Simulation summary

| formula | symmetry | theory | remark | result | experimental value |
|---|---|---|---|---|---|
| thiospinel CoRh2S4 | - | r2SCAN and HSE06 | - | electronic dielectric constant 12.2; ionic dielectric constant ε_ion 1.93; index of refraction 3.49; birefringence δ 0.000; sub-bandgap reflectance 0.308; αe 22.3 Å³ per formula unit | - |
| MnGeOTe | No. 11 | r2SCAN and HSE06 | has imaginary modes | electronic dielectric constant 9.39; index of refraction 3.06; birefringence δ 0.414; sub-bandgap reflectance 0.258; αe 13.5 Å³ per formula unit; frequency of the highest polar LO mode 585 1/cm | - |
| La3YS6 | No. 148 | hybrid DFT (HSE06) | - | electronic dielectric constant 5.07; index of refraction 2.25; birefringence δ 0.060; sub-bandgap reflectance 0.148; αe 39.5 Å³ per formula unit | - |
| CmCl3 | No. 176 | r2SCAN and HSE06 | - | electronic dielectric constant 3.64; ionic dielectric constant ε_ion 5.83; index of refraction 1.91; birefringence δ 0.090; sub-bandgap reflectance 0.097; αe 11.3 Å³ per formula unit | - |
| BaLa2TiN4 | No. 63 | DFT (r2SCAN) | has imaginary modes | electronic dielectric constant 7.25; index of refraction 2.69; birefringence δ 0.096; sub-bandgap reflectance 0.210; αe 23.6 Å³ per formula unit; frequency of the highest polar LO mode 789 1/cm | - |
| Mg2CrSbO6 | P21/m | hybrid DFT (HSE06) | - | electronic dielectric constant 3.93; index of refraction 1.98; birefringence δ 0.050; sub-bandgap reflectance 0.109; αe 12.0 Å³ per formula unit | - |
| SrP8N14 | No. 63 | hybrid DFT (HSE06) | - | electronic dielectric constant 3.78; index of refraction 1.95; birefringence δ 0.042; sub-bandgap reflectance 0.103; αe 31.0 Å³ per formula unit | - |
| CdZnS2 | No. 33 | DFT (r2SCAN) | - | electronic dielectric constant 5.42; ionic dielectric constant ε_ion 3.41; index of refraction 2.33; birefringence δ 0.029; sub-bandgap reflectance 0.159; αe 12.7 Å³ per formula unit | - |
| C14H20Cl2N2Na2O7S2 | No. 5 | r2SCAN and r2SCAN+rVV10 | - | electronic dielectric constant 2.72; ionic dielectric constant ε_ion 1.15; index of refraction 1.65; birefringence δ 0.101; sub-bandgap reflectance 0.060; αe 42.8 Å³ per formula unit | - |
| Ag2InAsS4 | No. 1 | hybrid DFT (HSE06) | - | electronic dielectric constant 8.28; index of refraction 2.88; birefringence δ 0.162; sub-bandgap reflectance 0.234; αe 28.4 Å³ per formula unit | - |
| ZnTiN2 | P3m1 | hybrid DFT (HSE06) | - | electronic dielectric constant 8.97; index of refraction 2.99; birefringence δ 0.418; sub-bandgap reflectance 0.249; αe 7.34 Å³ per formula unit | - |
| tavorite Fe(SO4)F | No. 15 | hybrid DFT (HSE06) | - | electronic dielectric constant 3.14; index of refraction 1.77; birefringence δ 0.096; sub-bandgap reflectance 0.078; αe 8.25 Å³ per formula unit | - |
| Ba3Fe2Ge4O14 | C2 | hybrid DFT (HSE06) | - | electronic dielectric constant 3.47; index of refraction 1.86; birefringence δ 0.082; sub-bandgap reflectance 0.091; αe 36.0 Å³ per formula unit | - |
| crocoite (PbCrO4) | - | DFT (r2SCAN) | - | electronic dielectric constant 4.85; ionic dielectric constant ε_ion 20.7; index of refraction 2.20; birefringence δ 0.239; sub-bandgap reflectance 0.141; αe 11.8 Å³ per formula unit | refractive index 2.36 (crocoite, at 589 nm, single value), size of the birefringence 0.35 (crocoite, single crystal, at 589 nm) |
| Zn2InCr3S8 | No. 166 | hybrid DFT (HSE06) | - | electronic dielectric constant 7.13; index of refraction 2.67; birefringence δ 0.073; sub-bandgap reflectance 0.207; αe 42.2 Å³ per formula unit | - |
| Ag2ZnMnO4 | No. 10 | hybrid DFT (HSE06) | - | electronic dielectric constant 6.68; index of refraction 2.58; birefringence δ 0.220; sub-bandgap reflectance 0.195; αe 15.0 Å³ per formula unit | - |
| GaTaO4 | No. 65 | hybrid DFT (HSE06) | - | electronic dielectric constant 4.39; index of refraction 2.09; birefringence δ 0.260; sub-bandgap reflectance 0.125; αe 8.26 Å³ per formula unit | - |
| AgCuF6 | No. 148 | r2SCAN and HSE06 | - | electronic dielectric constant 5.25; ionic dielectric constant ε_ion 3.04; index of refraction 2.29; birefringence δ 0.144; sub-bandgap reflectance 0.154; αe 14.0 Å³ per formula unit | - |
| CaGaAlSe4 | No. 125 | r2SCAN and r2SCAN+rVV10 | - | electronic dielectric constant 5.80; ionic dielectric constant ε_ion 5.19; index of refraction 2.41; birefringence δ 0.208; sub-bandgap reflectance 0.171; αe 25.4 Å³ per formula unit | - |
| CaTiN2 | No. 129 | DFT (r2SCAN) | - | electronic dielectric constant 7.39; ionic dielectric constant ε_ion 21.0; index of refraction 2.72; birefringence δ 0.132; sub-bandgap reflectance 0.214; αe 8.73 Å³ per formula unit | - |
| SnGe2Se3 | No. 156 | r2SCAN and r2SCAN+rVV10 | - | electronic dielectric constant 27.5; ionic dielectric constant ε_ion 62.6; index of refraction 5.25; birefringence δ 0.154; sub-bandgap reflectance 0.462; αe 31.2 Å³ per formula unit | - |
| SrLaCrO4 | No. 107 | r2SCAN+U and HSE06 | - | electronic dielectric constant 4.39; ionic dielectric constant ε_ion 16.6; index of refraction 2.09; birefringence δ 0.037; sub-bandgap reflectance 0.125; αe 11.8 Å³ per formula unit | - |
| KCdAs | P4/nmm | hybrid DFT (HSE06) | - | electronic dielectric constant 8.17; index of refraction 2.86; birefringence δ 0.625; sub-bandgap reflectance 0.232; αe 13.6 Å³ per formula unit | - |
| K3Ta(O2)4 | No. 121 | hybrid DFT (HSE06) | - | electronic dielectric constant 2.51; index of refraction 1.59; birefringence δ 0.024; sub-bandgap reflectance 0.051; αe 14.4 Å³ per formula unit | - |
| AgAuF6 | No. 148 | hybrid DFT (HSE06) | - | electronic dielectric constant 7.29; index of refraction 2.70; birefringence δ 0.093; sub-bandgap reflectance 0.211; αe 21.8 Å³ per formula unit | - |
| Mn2VO9 | P21 | r2SCAN+U+rVV10 and HSE06 | - | electronic dielectric constant 4.61; index of refraction 2.15; birefringence δ 0.452; sub-bandgap reflectance 0.133; αe 21.2 Å³ per formula unit; frequency of the highest polar LO mode 1084 1/cm | - |
| BaCuScTeSe2 | Cmcm | r2SCAN and r2SCAN+rVV10 | - | electronic dielectric constant 8.18; ionic dielectric constant ε_ion 12.0; index of refraction 2.86; birefringence δ 0.445; sub-bandgap reflectance 0.232; αe 26.3 Å³ per formula unit | - |
| Co3O4 | No. 227 | PBEsol+U | - | electronic dielectric constant 8.13; ionic dielectric constant ε_ion 2.99; index of refraction 2.85; birefringence δ 0.000; sub-bandgap reflectance 0.231; αe 10.9 Å³ per formula unit | - |
| perovskite FeTiO3 | Pnma | hybrid DFT (HSE06) | - | electronic dielectric constant 6.11; index of refraction 2.47; birefringence δ 0.022; sub-bandgap reflectance 0.180; αe 7.63 Å³ per formula unit | FeTiO3 (ilmenite, R-3): refractive index 2.7 (at 589 nm, in the basal plane) |
| CsNbF6 | R-3 | hybrid DFT (HSE06) | - | electronic dielectric constant 2.14; index of refraction 1.46; birefringence δ 0.019; sub-bandgap reflectance 0.035; αe 9.51 Å³ per formula unit | - |
| Na2UO2(BO3) | Cmcm | r2SCAN+U and HSE06 | - | electronic dielectric constant 2.99; ionic dielectric constant ε_ion 9.70; index of refraction 1.73; birefringence δ 0.016; sub-bandgap reflectance 0.071; αe 10.9 Å³ per formula unit | - |
| Zn4B6O12Se | No. 217 | DFT (r2SCAN) | - | electronic dielectric constant 3.35; ionic dielectric constant ε_ion 4.32; index of refraction 1.83; birefringence δ 0.000; sub-bandgap reflectance 0.086; αe 23.7 Å³ per formula unit | - |